First-principles data

| Crystal | Space group | Case | Method | Result |
|---|---|---|---|---|
| Al3InN4 | Pm-3m | - | PET-MAD-S 1.6 (machine-learned potential) | maximum zone-centre phonon frequency ω_max of the modelled cell 760.8 cm^-1; ΔE_mix vs. Fm-3m AlN and Fm-3m InN 243.0 meV/atom |
| BeBr2 | Ibam | - | PBE+D3(BJ) | maximum zone-centre phonon frequency ω_max of the modelled cell 590.3 cm^-1 |
| chalcopyrite CuAlSe2 | - | - | DFT-LDA | maximum zone-centre phonon frequency ω_max of the modelled cell 366.6 cm^-1 |
| SnSiC2 | P-4m2 | - | MS2 | maximum zone-centre phonon frequency ω_max of the modelled cell 731.1 cm^-1 |
| BaCa2NBi | P4/mmm | - | PBE+D4 | maximum zone-centre phonon frequency ω_max of the modelled cell 283.4 cm^-1 |
| Y3In2Ga3N8 | Cm | - | PET-OMAD-S (machine-learned potential) | maximum zone-centre phonon frequency ω_max of the modelled cell 610.6 cm^-1 |
| ThScAs2 | P4/mmm | - | PET-MAD-S 1.6 (machine-learned potential) | maximum zone-centre phonon frequency ω_max of the modelled cell 220.4 cm^-1; ΔE_mix vs. Fm-3m ThAs and Fm-3m ScAs 93.45 meV/atom |
| InAlGa2As3Sb | Cm | - | DFT (PBEsol) | maximum zone-centre phonon frequency ω_max of the modelled cell 357.1 cm^-1; ΔE_mix vs. Cm InGa3As3Sb and Cm InAl3As3Sb 11.81 meV/atom |
| Sr2CaMgF8 | I4/mmm | - | PET-MAD-S 1.6 (machine-learned potential) | maximum zone-centre phonon frequency ω_max of the modelled cell 395.9 cm^-1 |
| Sr2Mg3InAg2 | I4mm | - | MACE-MPA-0 (machine-learned potential) | maximum zone-centre phonon frequency ω_max of the modelled cell 204.1 cm^-1 |
| rock-salt ZnO | Fm-3m | - | SevenNet-l3i5 (machine-learned potential) | maximum zone-centre phonon frequency ω_max of the modelled cell 411.6 cm^-1 |
| Zn4TeS3 | P-43m | - | DFT (PBE) | maximum zone-centre phonon frequency ω_max of the modelled cell 275.0 cm^-1; ΔE_mix vs. F-43m ZnTe and F-43m ZnS 51.22 meV/atom |
| Ag3CuI4 | P-43m | - | PBE+D3 | maximum zone-centre phonon frequency ω_max of the modelled cell 140.9 cm^-1 |
| CaZnO2 | Cmmm | - | DFT (PBEsol) | maximum zone-centre phonon frequency ω_max of the modelled cell 570.7 cm^-1 |
| CsRbClBr | P4/mmm | - | PBE+D3 | maximum zone-centre phonon frequency ω_max of the modelled cell 101.2 cm^-1; ΔE_mix vs. P4/mmm Cs2ClBr and P4/mmm Rb2ClBr 5.837 meV/atom |
| Mg3CdF8 | Pm-3m | - | DFT (PBEsol) | maximum zone-centre phonon frequency ω_max of the modelled cell 485.5 cm^-1 |
| TlAg3 | Fm-3m | - | DFT (PBEsol) | maximum zone-centre phonon frequency ω_max of the modelled cell 125.6 cm^-1 |
| cubic SrHfO3 | Pm-3m | - | DFT (PBEsol) | maximum zone-centre phonon frequency ω_max of the modelled cell 874.4 cm^-1 |
| LiAgGa2Te4 | I-4 | - | PET-MAD-S 1.6+D3(BJ) (machine-learned potential) | maximum zone-centre phonon frequency ω_max of the modelled cell 343.5 cm^-1; ΔE_mix vs. I-42d AgGaTe2 and I-42d LiGaTe2 -5.718 meV/atom |
| Si7Ge | Cm | - | PET-OMat-S (machine-learned potential) | maximum zone-centre phonon frequency ω_max of the modelled cell 495.5 cm^-1; alloy formation energy referenced to the P63/mmc phases of germanium and silicon 8.747 meV/atom |
| Y2ScAl2In3N8 | Cmm2 | - | PET-OMAD-S (machine-learned potential) | maximum zone-centre phonon frequency ω_max of the modelled cell 697.5 cm^-1 |
| Mg3AsBi | Pmm2 | - | SevenNet-0 (machine-learned potential) | maximum zone-centre phonon frequency ω_max of the modelled cell 256.6 cm^-1 |
| Sr6N2BiSb | Fm-3m | - | r2SCAN meta-GGA | maximum zone-centre phonon frequency ω_max of the modelled cell 389.5 cm^-1; ΔE_mix vs. Pm-3m Sr3NSb and Pm-3m Sr3NBi 0.530 meV/atom |
| SnSiO4 | I41/amd | - | DFT (PBEsol) | maximum zone-centre phonon frequency ω_max of the modelled cell 983.2 cm^-1 |
| zinc-blende ScN | F-43m | - | DFT (PBE) | maximum zone-centre phonon frequency ω_max of the modelled cell 598.5 cm^-1 |
| CaAgP | P-62m | - | DFT (PBEsol) | maximum zone-centre phonon frequency ω_max of the modelled cell 273.1 cm^-1 |
| AlGa3N4 | Pm-3m | - | DFT (PBEsol) | maximum zone-centre phonon frequency ω_max of the modelled cell 605.0 cm^-1; ΔE_mix vs. Fm-3m AlN and Fm-3m GaN 25.55 meV/atom |
| SnPb3Se4 | Pm-3m | - | r2SCAN meta-GGA | maximum zone-centre phonon frequency ω_max of the modelled cell 85.54 cm^-1 |
| Cd4SeS3 | P-43m | - | MACE-MPA-0 (machine-learned potential) | maximum zone-centre phonon frequency ω_max of the modelled cell 250.9 cm^-1; ΔE_mix vs. F-43m CdSe and F-43m CdS 3.616 meV/atom |
| HfNbS4 | - | 2D sheet | PET-MAD-S 1.6 (machine-learned potential) | maximum zone-centre phonon frequency ω_max of the modelled cell 365.8 cm^-1 |
| MgCd5S6 | P31m | - | DFT (PBEsol) | maximum zone-centre phonon frequency ω_max of the modelled cell 334.6 cm^-1; ΔE_mix vs. P63mc CdS and P63mc MgS 0.913 meV/atom |
| Rb2SnBr3Cl3 | Fmm2 | - | DFT (PBE) | maximum zone-centre phonon frequency ω_max of the modelled cell 276.1 cm^-1 |